Computed values

CdZn2SSe2 (Cm), (010) surface, 4.1 Å film | HSE06+D3(BJ) | calculated band-gap energy 3.29 eV
monoclinic ScInSi₂O₇ (C2) | WC | directionally averaged hole effective mass (harmonic mean) 2.304 m₀
gamma′-Cu₃Al, (100) slab, film 6.3 angstroms in thickness | EAM (force field) | surface formation energy 1.25 J m-2
BeZnO2 (I-42d), Bi substituting for Zn, 1 in 8 | SevenNet-l3i5+D3(BJ) (machine-learned potential) | substitution energy E_sub 3.37 eV
orthorhombic scandium orthotantalate (ScTaO₄) (Cmmm) | PBEsol | lattice parameter a 6.648 Å | lattice parameter b 6.844 Å | unit cell dimension c 3.107 Å | D_calc 6.810 g/cm^3 | average nearest-neighbor distance 1.994 Å | shortest interatomic distance 1.956 Å
cubic Be-Li compound Be₂Li (Fd3̄m), neutral Be vacancy, supercell size: 48 atoms | PBE | mean radial displacement of the defect's first coordination shell (positive outward) 0.026 Å | maximum atomic displacement in the host lattice 0.045 Å
rhombohedral Ta₂Si₃C₅ (R3m), neutral Si vacancy (site 1 of 3), 40-atom supercell, referenced to the pure elements | PET-OMat-S (machine-learned potential) | formation energy E_f 4.17 eV
monoclinic Al₄In₂As₅P (Cm) | MS2 (remark: doubtful: it includes the strain energy of another functional's geometry) | mixing energy relative to In₆As₅P and Al₆As₅P in the Cm structure 4.578 meV per atom